Calculated properties

Calculations on a Ge dangling bond back-bonded to three O atoms near the GeO2/Ge(001) interface (3.7 Å into the amorphous GeO2 from interface 2, total charge 0, reaction: Ge-H + HCl → Ge-Cl + H2) with r2SCAN+rVV10 (remark: one path at one site in one model; an end point may not be fully relaxed; not checked against measurements) yield a transition state (TS) energy with the non-interacting neutral passivated defect and HCl gas molecule as the reference of 1.92 eV, a product-state energy referenced to the isolated neutral passivated defect and gaseous HCl of -0.09 eV and an energy of the separated products relative to the separated reactants of -0.22 eV.